MnNbZn6 (P4/mmm)
functional: DFT (PBEsol)
ΔEf: -0.1 eV/atom

PbCdSn2SeS3 (Cm)
functional: DFT (PBEsol)
ΔEf: -0.5 eV/atom

CdSnSTe (P1)
functional: PET-OMat-S (machine-learned potential)
ΔEf: -0.3 eV/atom

HfFeNiSi2 (Cccm)
functional: r2SCAN meta-GGA
ΔEf: -0.6 eV/atom